DFT results

Calculations on Cs6PbF8 in R-3 with r2SCAN shifted to the HSE06 gap + spin-orbit coupling yield a static index of refraction (electronic only) of 1.59, a high-frequency relative permittivity of 2.53, a n(589 nm) of 1.61, a birefringence in the long-wavelength limit of 0.003, a refractive-index anisotropy at 589 nm of 0.003 and an Abbe number of 47.

With r2SCAN+rVV10, we obtain for C19H16O2 in P-1 an elastic stiffness C11 of 20.1 GPa, an elastic stiffness C12 of 6.4 GPa, an elastic stiffness C13 of 5.4 GPa, an elastic stiffness C22 of 22.6 GPa, an elastic stiffness C23 of 10.5 GPa and an elastic stiffness C33 of 26.4 GPa.

Calculations on Ca8Sb5Br in I-4 with r2SCAN+rVV10 yield an electric field gradient V_zz at Br of -1.14 ×10²¹ V/m², a (V_xx − V_yy)/V_zz at the Br site of 0.00, a magnitude of the Br quadrupole coupling constant of 8.50 MHz and a highest Br NQR frequency of 4.25 MHz.

With r²SCAN, we obtain for Sc2V3Si4 in P41212 (remark: metallic, and in good metals electrons carry most of the heat) a bulk modulus divided by modulus of rigidity of 1.31, a longitudinal wave velocity of 8.17 km/s, a transverse wave speed c_T of 5.03 km/s, a Debye velocity of 5.55 km/s, a θ_D of 672 K and a minimum lattice thermal conductivity κ_min of 1.7 W m-1 K-1.

Calculations on CaZn10Al2 in Fmmm with r²SCAN (remark: metallic, and in good metals electrons carry most of the heat) yield a bulk modulus divided by modulus of rigidity of 1.49, a longitudinal wave velocity of 5.02 km/s, a transverse wave speed c_T of 2.99 km/s, a Debye velocity of 3.31 km/s, a θ_D of 393 K and a minimum lattice thermal conductivity κ_min of 0.98 W m-1 K-1.

With r2SCAN+rVV10, we obtain for NbP2Se6 in P1 an elastic stiffness C44 of 9.4 GPa, an elastic stiffness C55 of 8.7 GPa, an elastic stiffness C66 of 21.1 GPa, an elastic stiffness C14 of 0.3 GPa, an elastic stiffness C15 of 2.9 GPa and an elastic stiffness C16 of 0.2 GPa.

Calculations on NaMgBO3 in C2/c with r²SCAN yield an elastic stiffness C44 of 3.3 GPa, an elastic stiffness C55 of 41.2 GPa, an elastic stiffness C66 of 102 GPa, an elastic stiffness C15 of -30.8 GPa, an elastic stiffness C25 of -4.4 GPa and an elastic stiffness C35 of -31.6 GPa.

With r²SCAN, we obtain for Mg2Sb in I4/mmm an electric field gradient V_zz at Sb of -3.97 ×10²¹ V/m², a (V_xx − V_yy)/V_zz at the Sb site of 0.00, a magnitude of the Sb quadrupole coupling constant of 52.2 MHz and a highest Sb NQR frequency of 15.6 MHz.